Calculations on the gas-phase protolysis MoH2Cp2 + CH3CH2OH → MoH(CH3CH2O)Cp2 + H2 with ωB97X-D3(BJ) yield a r_Mo–O (new bond in product 1) of 2.03 Å, a Mayer bond index for the Mo-O bond formed in the first product of 0.75, a Hirshfeld charge q(Mo) in the first product of 0.49 e, a second-product H–H separation for the newly formed bond of 0.76 Å and a MBO(H–H) for the new bond in product 2 of 1.00. Calculations on Mo(CH3O)2Cl2 + CH3OH → Mo(CH3O)3Cl + HCl (gas-phase protonolysis) with ωB97X-D3(BJ) yield a r_Mo–O (new bond in product 1) of 1.87 Å, a Mayer bond index for the Mo-O bond formed in the first product of 0.94, a Hirshfeld charge q(Mo) in the first product of 0.81 e, an interatomic distance R(H-Cl) of the newly created bond in the second product of 1.28 Å and a H–Cl Mayer bond order in the second product (new bond) of 0.99. With ωB97X-D3(BJ), we obtain for the gas-phase protolysis MoHCp2(OH) + H2O → MoCp2(OH)2 + H2 a r_Mo–O (new bond in product 1) of 2.03 Å, a Mayer bond index for the Mo-O bond formed in the first product of 0.86, a Hirshfeld charge q(Mo) in the first product of 0.60 e, a second-product H–H separation for the newly formed bond of 0.76 Å and a MBO(H–H) for the new bond in product 2 of 1.00. With ωB97X-D3(BJ), we obtain for the reactant complex of the gas-phase ligand exchange MoO2(acac)2 + SiH2Cl2 → MoO2(acac)Cl + SiH2ClOC(CH3)(CHC(CH3)(O)) (singlet; acac: acetylacetonate) a length of the Mo–O bond that is cleaved in the reaction of 1.99 Å, a Mayer bond order of the Mo–O bond broken in the reaction of 0.98, a length of the Si–Cl bond that is cleaved in the reaction of 2.05 Å, a Mayer bond order of the Si–Cl bond broken in the reaction of 1.11, a r(Mo–Cl) for the bond made in the reaction of 4.15 Å and a MBO(Mo–Cl) for the bond formed during the reaction of 0.00. With ωB97X-D3(BJ), we obtain for the gas-phase reaction MoH2Cp2 + Si(OOH)(OSiH3)3 → MoH(OOSi(OSiH3)3)Cp2 + H2 (second reactant: a molecular model of a hydroperoxide; surface modeled: silica) a r_Mo–O (new bond in product 1) of 2.03 Å, a Mayer bond index for the Mo-O bond formed in the first product of 0.63, a Hirshfeld charge q(Mo) in the first product of 0.48 e, a second-product H–H separation for the newly formed bond of 0.76 Å and a MBO(H–H) for the new bond in product 2 of 1.00.